First-principles data

| compound | space group | method | formation energy per atom [eV/atom] |
|---|---|---|---|
| Rb2Fe2US4 | C2/m | r2SCAN meta-GGA | -1.24 |
| Zn4CoZr5 | P4/mmm | r2SCAN meta-GGA | -0.31 |
| CdAuSr | Pnma | r2SCAN meta-GGA | -0.65 |
| CuLaSi2 | Cmcm | r2SCAN meta-GGA | -0.66 |
| Sn3CoFe2 | Cmmm | r2SCAN meta-GGA | 0.09 |
| CaSr3Sb2 | Ibam | r²SCAN+rVV10 | -1.03 |
| LaMoO4Cl (lanthanum chloride molybdate) | P21/c | r2SCAN meta-GGA | -2.78 |
| Cu2Pt7La3 | R-3m | r2SCAN meta-GGA | -0.95 |
| PuTl2RbBr6 | P21/c | r²SCAN+U | -1.60 |
| Rh2Sc2O7 | Fd-3m | r2SCAN meta-GGA | -2.20 |
| La7Sn3N2 | Cmmm | r2SCAN meta-GGA | -1.08 |
| AlRu4Hf3 | Pmmm | r2SCAN meta-GGA | -0.84 |